rhombohedral Pt₂NiAl₃ (space group R3m); hybrid DFT (HSE06); average DOS within approximately ±0.2 eV of the Fermi level: 0.350 states/eV per atom
monoclinic NaInAs (space group C2/m), under biaxial strain of -0.5% in the (001) plane; BLYP; average DOS within approximately ±0.2 eV of the Fermi level: 0.074 states/eV per atom
CuO (space group P42/mmc); r2SCAN-L; average DOS within approximately ±0.2 eV of the Fermi level: 0.556 states/eV per atom; ⟨vF⟩: 2.955 10⁵ m/s
orthorhombic FeCoNi₃ (space group Imm2); HSE03; average DOS within approximately ±0.2 eV of the Fermi level: 0.383 states/eV per atom; degree of spin polarisation around EF: -43.69 %; largest single-site spin moment (m_max): 3.255 μB